* CoAuSi4 [R-3m], (11-20) surface, 3.9 Å film: DFT (PBE) density of states within about 0.2 eV of the Fermi energy 0.505 states/eV per atom
* Nb2W [Fmmm], (001) surface, 13.7 Å film: DFT (PBE) density of states within about 0.2 eV of the Fermi energy 0.911 states/eV per atom
* rutile-type IrO$_2$(100) slab, slab thickness = 6.7 Å: DFT (PBE) density of states within about 0.2 eV of the Fermi energy 0.784 states/eV per atom
* CrB-type NiB: DFT (PBEsol) density of states within about 0.2 eV of the Fermi energy 0.282 states/eV per atom, mean Fermi velocity ⟨v$_F$⟩ 4.810 10⁵ m/s